Computed values

Compound  Case  Functional  Lattice constant a [Å]  Mean distance to the nearest neighbour [Å]  Height between the outermost atoms [Å]  Mean distance from Se to its 3 nearest neighbours [Å]  Mean distance from Te to its 3 nearest neighbours [Å]
Ge₂S₂SeTe  2D sheet  DFT-LDA  3.545  2.455  3.273  2.507  2.802